First-principles data

compound; space group; case; functional; result; lab value
BaSrZrHfO6; Pmmm; external pressure of 7.5 GPa; PBEsol; "lattice parameter a 4.086 Å; lattice parameter b 5.781 Å; c-axis lattice parameter 5.785 Å; D_calc 7.178 g cm⁻³; mean nearest-neighbour distance 2.206 Å; minimum first-shell coordination distance d_min of Sr 2.870 Å"; -
RuCo2NiSi8; Cm; external pressure of 12 GPa; r2SCAN; "lattice parameter a 12.50 Å; lattice parameter b 3.706 Å; c-axis lattice parameter 6.537 Å; D_calc 5.580 g cm⁻³; mean nearest-neighbour distance 2.266 Å; minimum first-shell coordination distance d_min of Ru 2.360 Å"; -
La4HfTi3O14; R-3m; ε_biax = -3.6% in the (0001) plane; PBE; "lattice parameter a 7.201 Å; c-axis lattice parameter 18.91 Å; D_calc 6.464 g cm⁻³; mean nearest-neighbour distance 2.064 Å; minimum first-shell coordination distance d_min of O 1.942 Å; longest O bond length in the first coordination shell 2.280 Å"; -
TaNbCN; P3m1; -; PBEsol; "lattice parameter a 3.244 Å; c-axis lattice parameter 5.851 Å; D_calc 9.339 g cm⁻³; mean nearest-neighbour distance 2.019 Å; minimum first-shell coordination distance d_min of Nb 2.030 Å; longest Nb bond length in the first coordination shell 2.094 Å"; -
Al5P3As2; I-4m2; ε_biax = -1.5% in the (110) plane; r2SCAN; "lattice parameter a 3.931 Å; c-axis lattice parameter 27.34 Å; D_calc 2.971 g cm⁻³; mean nearest-neighbour distance 2.389 Å; minimum first-shell coordination distance d_min of Al 2.372 Å; longest Al bond length in the first coordination shell 2.427 Å"; -
Pt2Ge; P6_3/mmc; -; PBEsol; "lattice parameter a 4.200 Å; c-axis lattice parameter 6.011 Å; D_calc 16.74 g cm⁻³; mean nearest-neighbour distance 2.567 Å; minimum first-shell coordination distance d_min of Ge 2.425 Å; longest Ge bond length in the first coordination shell 2.425 Å"; -
Li2TaNbO6; P4/m; at 8 GPa; PBEsol; "lattice parameter a 5.269 Å; c-axis lattice parameter 3.873 Å; D_calc 5.926 g cm⁻³; mean nearest-neighbour distance 2.019 Å; minimum first-shell coordination distance d_min of Nb 1.937 Å; longest Nb bond length in the first coordination shell 1.955 Å"; -
NiSi2; Fm-3m; at 4 GPa; PBE; "lattice parameter a 5.405 Å; D_calc 4.833 g cm⁻³; mean nearest-neighbour distance 2.340 Å; minimum first-shell coordination distance d_min of Ni 2.340 Å; longest Ni bond length in the first coordination shell 2.340 Å; relative volume change -2.504 %"; "NiSi2 (Fm-3m) at ambient pressure: a = 5.407 Å (bulk); NiSi2 (cubic, Fm-3m) at ambient pressure: density 4.8 g/cm³ (calculated from X-ray lattice constants)"